PBE0-D3(BJ)//ωB97X-D3(BJ) run on protolysis reaction HfCl₄(g) + (CH₃)₃CNH₂(g) → Hf((CH₃)₃CNH)Cl₃(g) + HCl(g) (remark: the same calculation in ωB97M-V missed its lab check on transition metals' reaction enthalpies) finished: Δ_rH(298 K) = 62.1 kJ mol⁻¹
DFT-r2SCAN run on WSe₂, W PKA, 2H stacking, CN = 6 (Se), 150-atom cell, 0 K, cell parameters from r2SCAN+rVV10, launched in the [0.69 0.31 -1 -0.51] direction, 31° off the nearest bond, miss distance 1.3 Å from the Se atom 2.2 Å in front, one MD trajectory, 27.1 eV PKA (remark: not checked against measurements) finished: total formation energy of the relaxed residual defects = 9.30 eV
PBEsol ΔSCF on r2SCAN+rVV10 geometries run on bare anatase TiO2(101), C atom (bonded to 3 F and C) of intact adsorbed CF3COOH, coverage 0.86 per nm² (remark: not checked against measurements) finished: C 1s XPS chemical shift referenced to the C atom bonded to C and 3 F in the free CF₃COOH molecule = -1.14 eV
RPBE//rev-vdW-DF2 run on reaction IrCp(CO)2* → Ir(cyclo[CCHCHCHCH])(CO)2* + H* on Ir(211) precovered with 7.7 CO per nm², 1.82 nm² of surface per periodic cell (remark: an adsorbate's ring lies on the surface, and has nearly left its metal; an adsorbed state may be short-lived; the reactant is unbound in this method, so this means little) finished: E_a from the adsorbed reactant = 0.87 eV
DD-PBE0 on HSE06 geometries run on wurtzite AlN, complex formed by a Ti-for-Al substitution and H in an interstitial position, charge -1, spin 1/2, about Cs symmetry, nucleus: H with 1 Ti at 1.73 Å and 2 Al at 1.79 Å, part of the defect, 1.73 Å from the atom with the most spin finished: A_iso(¹H) = -22.5 MHz, T(¹H) (A∥ = A_iso + 2T) = 12.4 MHz, Voronoi spin population of the atom = 0.040 electrons
r2SCAN on PBEsol geometries run on ZrN [Fm3̄m], randomly distributed substitutional Ta on Zr sites, Zr-site fraction 24%, overall site fraction 12.0/100 finished: DOS at E_F = 0.34 states/(eV atom)
rev-vdW-DF2 run on reaction Cu(hfac)2(g) + 3 Al(C2H5)3(g) → CuAl(s) + 2 Al(C2H5)2(hfac)(g) + 5 C2H4(g) + 5/2 H2(g), hfac: hexafluoroacetylacetonate (remark: this method missed its lab check, putting depositions too far uphill) finished: electronic contribution to the reaction energy = -1.00 eV, reaction free energy at 200 °C with each gas at 1 bar = -4.82 eV, reaction free energy at 300 °C with each gas at 1 bar = -5.49 eV, reaction free energy at 400 °C with each gas at 1 bar = -6.14 eV
r2SCAN ΔSCF on r2SCAN+rVV10 geometries run on adsorbate-free Al (111) facet, C atom (in C12H10Co2O6; bonded to O and Co; one of 4 alike) of reacted dicobalt hexacarbonyl tert-butylacetylene (rearranged), θ = 0.91 nm⁻² (remark: not checked against measurements; other products may be lower) finished: core-level C 1s binding-energy shift (relative to C bonded to O and Co in gaseous CCTBA, a mean over 6 such atoms, after adding the adsorbate-free surface's work function) = -2.63 eV, initial-state part of the C 1s shift (relative to C bonded to O and Co in gaseous CCTBA, a mean over 6 such atoms, after adding the adsorbate-free surface's work function) = -0.39 eV, final-state (screening) part of the C 1s shift (relative to C bonded to O and Co in gaseous CCTBA, a mean over 6 such atoms, after adding the adsorbate-free surface's work function) = -2.24 eV
RPBE-D3//r2SCAN+rVV10 run on atomic N adsorbed on GaN(10-10), with one F on each top Ga and one H on each top N, coverage 1.01 per nm², reacted: NH (with H from the surface, on Ga and N) (remark: not checked against measurements; other products may be lower) finished: adsorption energy with surface reaction, referenced to the gas-phase molecule (exothermic negative) = -1.98 eV
DFT-r2SCAN run on In2O3 (Ia-3) with La on 1.56% of the In sites (4.8×10²⁰ cm⁻³), periodic array of neutral dopants, site beside 6 O, at the undoped r2SCAN lattice, site symmetry 2, no spin-orbit coupling (remark: not checked against measurements; another form is close in energy, and other methods may prefer it) finished: dopant-induced VB edge shift (host-core reference) = -0.009 eV, Bloch character retained by the valence band edge = 98 %, lanthanum character of the valence band edge = 1.2 %, host-core-aligned shift of the conduction band minimum (CBM) with doping = 0.059 eV, spectral weight retained by the conduction band edge = 97 %, projection of the CBM state onto La = 0.2 %
DFT-r2SCAN run on AlRh [Pm3̄m], Co-for-Rh substitution (remark: not checked against measurements) finished: dissolution energy of Co with elemental bulk Co and Rh as reference states = 1.30 eV
r2SCAN+rVV10 run on α-quartz SiO₂(101̄0) with 7.6 vicinal silanols per nm², etch step (*O)SiF3 + H2O(g) → *OH + SiF3(OH)(g) (H2O breaking the last Si-O back bond; once the site has reacted with 2 HF), computational cell spanning 1.31 nm² in the surface plane finished: E_HOMO − E_vac of the slab before reaction = -8.33 eV, lowest unoccupied level of the slab relative to the vacuum level before reaction = -2.16 eV, outward dipole moment of the cell at the TS relative to the unreacted surface = -0.38 e Å